First-principles data

Within PBEsol on HSE06 geometries, Au<sub>Zr</sub> in monoclinic ZrO<sub>2</sub> (charge +2, spin 1/2, about C1 symmetry, nucleus: Zr with 7 O at 2.03 to 2.28 Å, 2.17 Å from the atom with the most spin) is found to have a quadrupole interaction constant eQV_zz/h for zirconium-91 of -23.2 MHz and a Voronoi atomic spin population ρ of -0.010 electrons.